Computed values

[PBE0-D3(BJ)//ωB97X-D3(BJ)] gas-phase ion-pair formation e⁻ + GeCl(NMe2) → GeCl⁺ + NMe2⁻ + e⁻ (remark: not checked against measurements): thermochemical onset at 0 K = 10.24 eV
[r2SCAN+rVV10] t-BaTiO3(001) (space group P4mm) between Rh-terminated RhAl(001) electrodes in short circuit, 16 cation planes thick, ending in TiO2 below and BaO above, CsCl-type RhAl strained to fit the film, abrupt single-domain model, polarized toward the top interface, reached by spontaneous reversal from the opposite polarity, at the interface that the polarization points toward (remark: not checked against measurements; the electrode is strained by up to 5.7%): number of contacts from film Ba to electrode Rh, normalized by interface area = 31.8 per nm², minimum distance between Ba in the film and Rh in the electrode = 3.05 Å, interatomic distance averaged over Ba(film)···Rh(electrode) contacts = 3.89 Å
[PBEsol ΔSCF on r2SCAN+rVV10 geometries] bare α-Al2O3(0001), I atom (bonded to Al of the surface; one of 2 alike) of reacted SiH2I2 (split into SiH (on O), H (on Al) and 2 × I (on Al)), coverage 0.73 per nm² (remark: not checked against measurements; other products may be lower): I 3d5/2 XPS chemical shift referenced to the I atom bonded to Si in the free SiH2I2 molecule = -2.90 eV
[G0W0 from r2SCAN + r2SCAN relaxation energies] cubic diamond (carbon), platinum at an interstitial site (Pt(i)) (remark: a lower state may be missing; spin-orbit coupling matters here, and is left out; less sure for a partly filled d or f shell; a charge may not be stable; the host's gap may be too narrow; not converged with the cell's size; a doubtful quasiparticle; not checked against measurements): (−1/−2) double acceptor level above the valence band = 5.41 eV
[r2SCAN with spin–orbit coupling + Boltzmann transport with a constant mean free path] hexagonal LiYGa4 in P-6m2, hexagonal, r2SCAN lattice parameters and atomic positions (remark: not checked against measurements): transverse Lorentz-force magnetoresistance Δρ/ρ (mean over three axes, B × MFP = 100 T nm) = 2.6 %, transverse Lorentz-force magnetoresistance Δρ/ρ (mean over three axes, B × MFP = 1000 T nm) = 150 %, orbital Δρ/ρ (B ∥ I, three-axis average, Bℓ = 100 T nm) = 0.27 %, orbital Δρ/ρ (B ∥ I, three-axis average, Bℓ = 1000 T nm) = 5.6 %
[harmonic transition-state theory on r2SCAN+rVV10//rev-vdW-DF2] loss of one H atom from adsorbed COH to the surface, forming CO* and H*, on Si-terminated TaSi2(10-12) (remark: the same calculation in rev-vdW-DF2 missed its lab check on barriers): log10(k_f/s⁻¹) at 200 °C = 8.9, log10(k_f/s⁻¹) at 300 °C = 9.6, log10(k_f/s⁻¹) at 400 °C = 10.0, log10 of the reverse rate constant in s⁻¹ at 300 °C, per site at unit coverages = 0.6
[detailed balance with unit sticking on RPBE//rev-vdW-DF2] CH3NC(CH3)NCH2 adsorbed on Al/Co-terminated CoAl(110) (remark: the same calculation in rev-vdW-DF2 missed its lab check on binding energies): log10 of the rate constant for desorption in s⁻¹ at 200 °C = 8.1, log10 of the rate constant for desorption in s⁻¹ at 300 °C = 10.3, log10 of the rate constant for desorption in s⁻¹ at 400 °C = 11.7
[ωB97M-V//ωB97X-D3(BJ)] gas-phase dissociative ionization e⁻ + GeCpCl3 → GeCl3⁺ + Cp + 2 e⁻ (remark: not checked against measurements): thermochemical onset at 0 K = 11.03 eV